DFT results

ScHfZrAl in Pmmm
functional: r2SCAN meta-GGA
DOS at E_F: 0.89 per eV per atom